CuAsS in P-3m1, -2.4% biaxial strain in the (10-10) plane, other dimensions held | MACE-MPA-0 (machine-learned potential) (remark: without LO-TO splitting) | highest optical phonon frequency at Γ: 330 cm⁻¹
dimanganese nitride in P6$_3$/mmc, No. 194, at a pressure of 2 GPa | DFT-PBEsol (remark: without LO-TO splitting) | highest optical phonon frequency at Γ: 614 cm⁻¹
Sc5In3N8 in R-3m | PET-MAD-S 1.6 (machine-learned potential) (remark: without LO-TO splitting) | highest optical phonon frequency at Γ: 674 cm⁻¹
IrRhAl$_4$ in C2/m, No. 12 | MACE-MPA-0 (machine-learned potential) (remark: without LO-TO splitting) | highest optical phonon frequency at Γ: 418 cm⁻¹
In$_4$N$_2$PAs in I$\bar{4}$, No. 82 | vdW-DF2 (remark: without LO-TO splitting) | highest optical phonon frequency at Γ: 424 cm⁻¹
ZrNbMoPd in F$\bar{4}$3m, No. 216 | MACE-MPA-0 (machine-learned potential) (remark: without LO-TO splitting) | highest optical phonon frequency at Γ: 179 cm⁻¹
Bi$_2$InO$_4$F in C2/m, No. 12 | DFT-PBEsol (remark: without LO-TO splitting) | highest optical phonon frequency at Γ: 499 cm⁻¹
ordered InP$_{0.8}$Sb$_{0.2}$ in Imm2, No. 44 | DFT-PBEsol (remark: without LO-TO splitting) | highest optical phonon frequency at Γ: 326 cm⁻¹
Tl$_2$CdZnF$_6$ in Fm$\bar{3}$m, No. 225 | PBEsol+U (remark: without LO-TO splitting) | highest optical phonon frequency at Γ: 496 cm⁻¹
ScNaTe$_2$ in P$\bar{4}$2$_1$m, No. 113 | PET-OMAD-S (machine-learned potential) (remark: without LO-TO splitting) | highest optical phonon frequency at Γ: 260 cm⁻¹
AgPbBr3 in Pm | DFT-PBEsol (remark: without LO-TO splitting) | highest optical phonon frequency at Γ: 158 cm⁻¹
ordered Si$_{0.25}$Ge$_{0.75}$ in R3m, No. 160 | DFT-PBEsol (remark: without LO-TO splitting) | highest optical phonon frequency at Γ: 396 cm⁻¹
Ge$_2$S$_3$ in R$\bar{3}$, No. 148 | r2SCAN+rVV10 (remark: without LO-TO splitting) | highest optical phonon frequency at Γ: 314 cm⁻¹
Zn5S3Te2 in C2, -1.5% uniaxial strain along [010] | DFT-HSE06 (remark: without LO-TO splitting) | highest optical phonon frequency at Γ: 307 cm⁻¹
BaSrSn in F$\bar{4}$3m, No. 216 | DFT-PBEsol (remark: without LO-TO splitting) | highest optical phonon frequency at Γ: 98 cm⁻¹
WTaSi$_2$ in P$\bar{6}$m2, No. 187 | BEEF-vdW (remark: without LO-TO splitting) | highest optical phonon frequency at Γ: 420 cm⁻¹
AuAs in Cmcm, No. 63 | DFT-r2SCAN (remark: without LO-TO splitting) | highest optical phonon frequency at Γ: 180 cm⁻¹
ordered Mg$_{0.75}$Hg$_{0.25}$O in C2/m, No. 12 | DFT-PBEsol (remark: without LO-TO splitting) | highest optical phonon frequency at Γ: 540 cm⁻¹
IrCd2 in Fm-3m, on the lattice of IrIn2 | DFT (LDA) (remark: without LO-TO splitting) | highest optical phonon frequency at Γ: 149 cm⁻¹
CaSrSb$_2$As$_2$ in Pm, No. 6 | MACE-MPA-0 (machine-learned potential) (remark: without LO-TO splitting) | highest optical phonon frequency at Γ: 163 cm⁻¹
strontium pyrotantalate in Cmcm, No. 63 | DFT-PBEsol (remark: without LO-TO splitting) | highest optical phonon frequency at Γ: 865 cm⁻¹
CuCNSe in R3m, No. 160 | PET-OMAD-S (machine-learned potential) (remark: without LO-TO splitting) | highest optical phonon frequency at Γ: 2162 cm⁻¹
ScHf$_4$Ti in Amm2, No. 38, (100) in-plane biaxial strain of -2.4% | DFT-r2SCAN (remark: without LO-TO splitting) | highest optical phonon frequency at Γ: 243 cm⁻¹
Ta$_2$Sn in I4/mmm, No. 139 | DFT-r2SCAN (remark: without LO-TO splitting) | highest optical phonon frequency at Γ: 197 cm⁻¹